Calculated properties

Q: What does RPBE give for GaN (space group P6$_{3}$mc) (wurtzite, (0001)[2-1-10] shear, all other stress components relaxed)?
A: The τ$_{true}$(γ = 1.4%) is 1.21 GPa, the τ$_{true}$(γ = 3.5%) is 3.03 GPa, the τ$_{true}$(γ = 7%) is 5.96 GPa, the τ$_{true}$(γ = 10.5%) is 8.70 GPa, the τ$_{true}$(γ = 14%) is 11.2 GPa and the τ$_{true}$(γ = 17.5%) is 13.3 GPa.

Task: estimate the r²SCAN result for a periodically ordered alloy containing 1 Be_Si per 16 Si lattice sites in Si (space group Fd-3m) (cell formula Si$_{15}$Be, SG F-43m, charge 0, shear plane (111), shear direction [11-2], other σ$_{ij}$ = 0).
Answer: τ$_{true}$(γ = 21%) 7.06 GPa, τ$_{true}$(γ = 24.5%) 7.71 GPa, τ$_{true}$(γ = 28%) 8.02 GPa, τ$_{true}$(γ = 31.5%) 8.36 GPa, τ$_{true}$(γ = 35%) 8.65 GPa and τ$_{true}$(γ = 38.5%) 8.59 GPa

Task: estimate the PBEsol result for a periodically ordered alloy containing 1 Sc_Al per 8 Al lattice sites in AlN (space group P6$_{3}$mc) (wurtzite, charge-neutral Al$_{7}$ScN$_{8}$ supercell, space group P3m1, (10-10)[-12-10] shear, other stress components relaxed).
Answer: τ$_{true}$(γ = 19.6%) 11.7 GPa, τ$_{true}$(γ = 21%) 11.7 GPa, τ$_{true}$(γ = 22.8%) 11.4 GPa and τ$_{true}$(γ = 24.5%) 10.9 GPa

Task: estimate the RPBE result for SiC (space group P6$_{3}$mc) (4H polytype, pure shear stress on the (11-22) plane in the [11-2-3] direction).
Answer: τ$_{true}$(γ = 1.4%) 2.45 GPa, τ$_{true}$(γ = 3.5%) 6.22 GPa, τ$_{true}$(γ = 7%) 12.7 GPa, τ$_{true}$(γ = 10.5%) 19.5 GPa, τ$_{true}$(γ = 14%) 26.3 GPa and τ$_{true}$(γ = 17.5%) 33.1 GPa